magnesium oxide MgO, Na_Mg–Na_Mg pair, charge -1, spin 1/2, about C2v symmetry, nucleus: O with 6 Mg at 2.11 to 2.19 Å, 2.64 Å from the atom with the most spin / PBEsol on HSE06 geometries (remark: HSE06, which gave the structure, may spread the hole too far) / isotropic part of the ¹⁷O hyperfine tensor: -10.6 MHz / ¹⁷O anisotropic HFCC A_aniso (A∥ = A_iso + 2A_aniso): -24.0 MHz / ¹⁷O quadrupole coupling constant: -2.50 MHz / net unpaired spin inside the atomic Voronoi polyhedron: 0.155 electrons